Calculated properties

CaMnCoSi2 (space group I-4m2) by DFT (r2SCAN) -> volume-normalised absorption cross-section of a small spherical particle in water over 400–700 nm 16 μm²/μm³, volume-normalised absorption cross-section of a small spherical particle in water over 700–1350 nm 5.7 μm²/μm³
Ba2Ag2In3 (space group C2/m, No. 12) by DFT (r2SCAN) -> volume-normalised absorption cross-section of a small spherical particle in water over 400–700 nm 20 μm²/μm³, volume-normalised absorption cross-section of a small spherical particle in water over 700–1350 nm 5.5 μm²/μm³
Zr5Pb3Si (space group P63/mcm, No. 193) by DFT (r2SCAN) -> volume-normalised absorption cross-section of a small spherical particle in water over 400–700 nm 13 μm²/μm³, volume-normalised absorption cross-section of a small spherical particle in water over 700–1350 nm 4.6 μm²/μm³
CrMnRuGe (space group F-43m) by DFT (r2SCAN) -> volume-normalised absorption cross-section of a small spherical particle in water over 400–700 nm 8.7 μm²/μm³, volume-normalised absorption cross-section of a small spherical particle in water over 700–1350 nm 3.8 μm²/μm³
NbRhGa (space group P-62m, No. 189) by DFT (r2SCAN) -> volume-normalised absorption cross-section of a small spherical particle in water over 400–700 nm 10 μm²/μm³, volume-normalised absorption cross-section of a small spherical particle in water over 700–1350 nm 3.0 μm²/μm³
CuAg4 (space group I4/mmm) by DFT (r2SCAN) -> volume-normalised absorption cross-section of a small spherical particle in water over 400–700 nm 40 μm²/μm³, volume-normalised absorption cross-section of a small spherical particle in water over 700–1350 nm 0.47 μm²/μm³
BaIr2GeP (space group I4mm) by DFT (r2SCAN) -> volume-normalised absorption cross-section of a small spherical particle in water over 400–700 nm 16 μm²/μm³, volume-normalised absorption cross-section of a small spherical particle in water over 700–1350 nm 5.2 μm²/μm³
HfTi2Al (space group Cmcm, No. 63) by DFT (r2SCAN) -> volume-normalised absorption cross-section of a small spherical particle in water over 400–700 nm 13 μm²/μm³, volume-normalised absorption cross-section of a small spherical particle in water over 700–1350 nm 4.9 μm²/μm³
ScAu4ZnAl2 (space group R-3m, No. 166) by DFT (r2SCAN) -> volume-normalised absorption cross-section of a small spherical particle in water over 400–700 nm 18 μm²/μm³, volume-normalised absorption cross-section of a small spherical particle in water over 700–1350 nm 3.4 μm²/μm³
ScPt5 (space group C2/m, No. 12) by DFT (r2SCAN) -> volume-normalised absorption cross-section of a small spherical particle in water over 400–700 nm 12 μm²/μm³, volume-normalised absorption cross-section of a small spherical particle in water over 700–1350 nm 4.0 μm²/μm³
TaPd5 (space group Cmmm) by DFT (r2SCAN) -> volume-normalised absorption cross-section of a small spherical particle in water over 400–700 nm 8.8 μm²/μm³, volume-normalised absorption cross-section of a small spherical particle in water over 700–1350 nm 3.1 μm²/μm³
Hg3Ga2I2 (space group P2/m, No. 10) by r2SCAN+rVV10 -> volume-normalised absorption cross-section of a small spherical particle in water over 400–700 nm 17 μm²/μm³, volume-normalised absorption cross-section of a small spherical particle in water over 700–1350 nm 3.9 μm²/μm³